NdZnGa [P63mc]
functional: DFT (r2SCAN)
remark: 4f levels left out
calculated band gap: 0.00 eV

magnesium triflate [R-3]
functional: HSE06+D3
calculated band gap: 8.93 eV